DFT results

RbSeO₂F (space group P2₁/m, monoclinic)
functional: TASK
remark: doubtful
mean electron effective mass: 1.39 m_e

CB₄Cl₆O (space group R3m, rhombohedral), shear strain of +1.5% between the [11-20] and [0001] directions
functional: DFT (LDA)
remark: doubtful: the result may have an error that comes from the set-up or the analysis
mean electron effective mass: 1.90 m_e

C₂₆H₁₀F₂N₄S₂ (space group P-1, triclinic), P = 2 GPa
functional: HLE17
remark: doubtful
mean electron effective mass: 1.26 m_e

Pb₂H₂Cl₄ (space group P2₁/c, monoclinic)
functional: r²SCAN+rVV10
mean electron effective mass: 0.92 m_e